First-principles data

Task: estimate the GGA-PBEsol result for NbHfCN (space group #123) ((001) biaxial strain, ε = +1%).
Answer: cell volume per atom 11.4 Å³/atom

Task: estimate the LDA result for CdZnO2 (space group P4/mmm) (remark: doubtful).
Answer: electronic DOS in a window of about ±0.2 eV centered on the Fermi energy 0.050 states/eV per atom

Q: What does r²SCAN give for zinc-blende SiGe (space group F-43m)?
A: The cell volume per atom is 21.5 Å³/atom.

Q: What does GGA-PBEsol give for Ti2VHfO8 (space group #89)?
A: The net spin moment is 0.08 μB/atom.

Q: What does GGA-PBEsol give for Ti3SrBa2O9 (space group #38) ((001) biaxial strain, ε = -1.5%)?
A: The cell volume per atom is 12.1 Å³/atom.

In the lab, Si (Fd-3m) shows a Poisson's ratio of 0.22 (polycrystal, polysilicon), a Knoop hardness of 1150 kgf/mm² (cubic, 298 K), a longitudinal speed of sound of 9 km/s (293 K), a transverse speed of sound of 5.34 km/s and a Debye temperature of 640 K.
Q: What does LDA give for silicon (Si)?
A: The Poisson's ratio from the Hill-averaged bulk and shear moduli is 0.231, the hardness (Vickers, empirical estimate) is 9.502 GPa, the longitudinal sound speed in the polycrystalline material is 8.743 km/s, the polycrystalline shear wave velocity is 5.172 km/s and the Debye temperature ΘD from the average sound velocity is 630.2 K.

Q: What does WC give for InPd5As (space group #123)?
A: The electronic DOS in a window of about ±0.2 eV centered on the Fermi energy is 0.178 states/eV per atom.

Task: estimate the r²SCAN result for CuAl2 (space group I4/mmm) (remark: doubtful).
Answer: mean carrier speed at the Fermi energy 10.54 10⁵ m/s

Task: estimate the GGA-PBE result for MnRu2Co (space group Imm2) (on the lattice of MnFe2Co).
Answer: average nearest-neighbor distance 2.358 Å and ⟨d⟩ from the Ru site to its 8 NNs 2.505 Å

Q: What does PET-MAD-S 1.6 (machine-learned potential) give for antifluorite potassium selenide (space group #225)?
A: The GH is 8.30 GPa, the VRH-averaged elastic modulus E is 21.48 GPa, the elastic stiffness constant C11 is 30.51 GPa, the elastic stiffness constant C12 is 10.84 GPa and the elastic stiffness constant C44 is 7.41 GPa.

Q: What does GGA-PBE give for yttrium niobate (YNbO4) (space group #65)?
A: The direction-averaged hole mass mh (harmonic mean) is 2.320 m_0.

Q: What does GGA-PBEsol give for Ni3CoFe2B6 (space group #38) ((010) biaxial strain, ε = -0.75%)?
A: The unit cell dimension a is 2.975 Å, the lattice constant b is 8.627 Å, the lattice constant c is 7.208 Å, the theoretical density is 7.390 g/cm3, the average nearest-neighbor distance is 1.934 Å and the shortest Co nearest-neighbour distance is 2.068 Å.

Q: What does MACE-MPA-0 (machine-learned potential) give for AlSc2N3 (space group #164) (+1% [1-100] uniaxial strain)?
A: The lowest optical phonon frequency at Γ (imaginary shown as negative) is 172.2 cm-1.

Task: estimate the GGA-PBEsol result for In2GaP3 (space group P3m1) (+0.5% biaxial strain in the (0001) plane).
Answer: direction-averaged hole mass mh (harmonic mean) 0.141 m_0, E_strain 0.491 meV atom⁻¹ and mean in-plane stress (negative in compression) 0.723 GPa

Q: What does PET-OMat-S (machine-learned potential) give for La2IrCuSb4 (space group P-4m2)?
A: The lowest optical phonon frequency at Γ (imaginary shown as negative) is -31.44 cm-1.

Q: What does GGA-PBE give for Ti2NbAl5 (space group Pmm2) (-1% biaxial strain in the (100) plane)?
A: The cell volume per atom is 16.0 Å³/atom.